We ran HSE on a neutral vacancy on the Ge sublattice (VGe) in CsGeBrI₂ (space group P1) (30-atom supercell) and found that its computed widest gap in the density of states around EF is 1.165 eV and its computed HOMO-LUMO gap is 0.000 eV.

We ran HISS on As replacing Se (AsSe) in RbNa₂TaSe₄ (space group I4̄2m) (1-in-16 replacement) and found that its computed widest gap in the density of states around EF is 1.389 eV, its computed HOMO-LUMO gap is 1.258 eV, its cell spin magnetic moment is 1 Bohr magnetons and its highest spin moment of any atom is 0.404 Bohr magnetons.

When Cs₃CdH₅ (space group I4/mcm) is calculated with MN12-SX, the computed widest gap in the density of states around EF is 2.954 eV and the computed HOMO-LUMO gap is 2.954 eV.

We ran GW (G₀W₀@HSE06) on neutral Ca on the Ba site (CaBa) in BaCaSn₂O₆ (space group Pmn2₁) (40-atom supercell) and found that its computed widest gap in the density of states around EF is 3.947 eV and its computed HOMO-LUMO gap is 3.947 eV.